DFT results

Compound; Case; Method; Remark; Transition-state level on the energy profile, with the gas-phase reactant as zero [eV]
Ir(CH2CHCH2)3* → Ir(CH2CHCH2)2(CH2CCH2)* + H* on Ir(111) precovered with 5.6 CO/nm²; cell cross-section 1.61 nm^2; RPBE//rev-vdW-DF2; "the barrier may be too low, as DFT didn't follow the whole path; any barrier to entering the layer is left out"; 1.63
HCOOH* → COOH* + H* on Mo(110) precovered with 1.8 CH2CHCHCH2/nm²; cell cross-section 1.12 nm^2; r²SCAN+rVV10//rev-vdW-DF2; "the same calculation in rev-vdW-DF2 missed its lab check on clean surfaces' barriers; the layer has a lower arrangement that the search missed; the barrier may be too high, as the path starts above the reactants' lowest state; any barrier to entering the layer is left out"; -1.56
bond-breaking step HCHO* → HCO* + H* on oxygen-precovered ruthenium (0001), 11.8 O nm⁻²; cell cross-section 1.02 nm^2; rev-vdW-DF2; "this method missed its lab check on clean surfaces' barriers; the barrier may be too high, as the path starts above the reactants' lowest state; any barrier to entering the layer is left out"; 0.13
bond-breaking step H2O2* → OOH* + H* on chlorine-precovered rhodium (111), 6.0 Cl nm⁻²; cell cross-section 1.01 nm^2; optB88-vdW//rev-vdW-DF2; "the same calculation in rev-vdW-DF2 missed its lab check on clean surfaces' barriers; any barrier to entering the layer is left out"; 0.04